DFT results

formula; theory; remark; dTS(Hf-N), breaking bond [Å]; abs(ν_imag) at the TS, rigid slab [cm^-1]; net Bader charge of the adsorbate at the transition state [e]; ZPE correction to Ea,fwd [eV]
reaction Hf(HN(CH3)2)(N(CH3)2)2CpN* → Hf(N(CH3)2)2CpN* + HN(CH3)2* on Hf/N-terminated HfN(100); rev-vdW-DF2; the barrier may be far too high, as the path may not begin at the reactant's lowest pose; 3.12; 49; -1.27; -0.04